DFT results

formula  symmetry  case  method  remark  result
Al4NP2As  Pmm2  +1% uniaxial strain along [001]  r²SCAN+D3(BJ)-ATM  -  calculated band gap 1.15 eV
MgCdZnTeO6  R3  -  GGA-PBEsol  -  lowest optical phonon at the zone centre (negative if imaginary) 111.4 cm⁻¹; mean electronic relative permittivity 4.314; long-wavelength refractive index (mean over directions) 2.077; birefringence (extraordinary less ordinary index) -0.061
tetragonal SrPd2SiP  I4mm  lattice fixed to that of SrPd2GeP  r²SCAN  -  lowest optical phonon at the zone centre (negative if imaginary) 78.12 cm⁻¹
ScPS  P4/nmm  -  RPA@r²SCAN  -  formation energy -1.58 eV/atom
tetragonal ZrTiSb  P4/nmm  -  GGA-PBEsol  -  volume 19.9 Å³/atom
orthorhombic CdSbP  I2_12_12_1  lattice fixed to that of CdAsP  WC  doubtful: the gap is so narrow that the bands may be crossed or inverted  calculated band gap 0.04 eV
orthorhombic Pb2SnS3  Immm  (010) in-plane biaxial strain of +0.5%  r²SCAN  -  energy relative to the unstrained cell 0.610 meV/atom; mean in-plane stress, positive in tension 0.741 GPa
tetragonal KBaSeI  P4/mmm  -  DFT-LDA  doubtful  hole mass (harmonic mean over directions) 0.461 m_e